Simulation summary

We ran DFT-r2SCAN on a Ga atom (neighbours O at 1.83, 1.84 and 1.84 Å; H at 1.68 Å; nearest metal Zn at 3.01 Å; 1.68 Å from the defect) at an O vacancy holding one H (charge -1; as H on metal; the missing O was bonded to 2 Ga and 1 Zn; nearest metals Zn at 1.6 Å, Ga at 1.8 Å, Zn at 3.0 Å, Ga at 3.2 Å and Zn at 3.3 Å) in amorphous Ga-Zn oxide (Ga:Zn = 1:2) (remark: such values missed their lab check; a learned potential made the glass; metals trap two of the electrons, and in HSE06 such forms are almost never as stable as charge +1) and found that its ⁷¹Ga C_Q is 14.3 MHz and its EFG tensor asymmetry is 0.39.

When a Ga atom (bonded to 6 O at 1.92 to 2.27 Å) in amorphous oxide with a metal composition of In:Ga:Zn = 10:1:1 (defect-free, quenched sample 3) is calculated with r2SCAN with semicore states (remark: such values missed their lab check; a learned potential made the glass), the ⁷¹Ga C_Q is 20.2 MHz.

We ran DFT-r2SCAN on a Ga atom (bonded to 5 O; 3.05 Å from the defect) at an O vacancy (charge 0; the missing O was bonded to 2 Ga; nearest metals Ga at 1.3 Å, Ga at 1.6 Å, Ga at 3.0 Å, Ga at 3.5 Å and Ga at 3.7 Å) in amorphous Ga2O3 (remark: such values missed their lab check; a learned potential made the glass; includes a lasting rearrangement of the glass) and found that its ⁷¹Ga C_Q is 22.5 MHz and its EFG tensor asymmetry is 0.77.

We ran HSE06 on r2SCAN geometries on a Ga atom (bonded to 4 O; 2.48 Å from the defect) at interstitial H (charge -1; as a hydroxyl; nearest metals Zn at 2.4 Å, Zn at 2.5 Å, Ga at 2.5 Å, Ga at 2.8 Å and In at 3.2 Å) in amorphous oxide with a metal composition of In:Ga:Zn = 1:1:4 (remark: such values missed their lab check; a learned potential made the glass; it may ionize in a larger cell; metals trap two of the electrons, and in HSE06 such forms are almost never as stable as charge +1; includes a lasting rearrangement of the glass) and found that its ⁷¹Ga C_Q is 19.5 MHz.

When a Ga atom (bonded to 5 O at 1.89 to 2.02 Å) in amorphous oxide with a metal composition of In:Ga:Zn = 1:2:1 (defect-free, quenched sample 1) is calculated with HSE06 on r2SCAN geometries (remark: such values missed their lab check; a learned potential made the glass), the ⁷¹Ga C_Q is 15.2 MHz.

We ran HSE06 on r2SCAN geometries on a Ga atom (with a share of the trapped electrons; neighbours O at 1.77, 1.89, 1.90 and 1.92 Å; nearest metal Ga at 2.70 Å; 2.16 Å from the defect) at an O vacancy (charge 0; the missing O was bonded to 1 In, 2 Ga and 1 Zn; nearest metals Ga at 1.6 Å, In at 2.1 Å, Ga at 2.2 Å, Zn at 2.5 Å and Ga at 2.9 Å) in amorphous InGaZnO4 of low density (4.75 g/cm³) (remark: such values missed their lab check; a learned potential made the glass) and found that its ⁷¹Ga C_Q is -25.9 MHz and its EFG tensor asymmetry is 0.71.

We ran LAK on r2SCAN geometries on a Ga atom (bonded to 5 O at 1.87 to 2.04 Å) in amorphous GaZnO_x (Ga/Zn = 2/1) (defect-free, quenched sample 2) (remark: such values missed their lab check; a learned potential made the glass) and found that its ⁷¹Ga C_Q is 9.5 MHz.

We ran HSE06 on r2SCAN geometries on a Ga atom (bonded to 4 O at 1.81 to 1.92 Å) in amorphous oxide with a metal composition of In:Ga:Zn = 4:2:3 (defect-free, quenched sample 5) (remark: such values missed their lab check; a learned potential made the glass) and found that its ⁷¹Ga C_Q is -20.4 MHz.